compound & symmetry & case & method & phonon thermal conductivity (κph) [W/(m K)] & isotope-pure lattice thermal conductivity (LTC) [W/(m K)] & lattice thermal conductivity including grain-boundary scattering (100 nm grains) [W/(m K)] & lattice thermal diffusivity (D_lat) [mm²/s] & CV/V [MJ/(m³ K)] & heat-capacity-weighted anharmonic linewidth (% of frequency) \\
\hline
In2AlP3 & I-4m2 & at 600 K & r²SCAN & 14 & 14 & 5.9 & 8.5 & 1.68 & 1.2 \\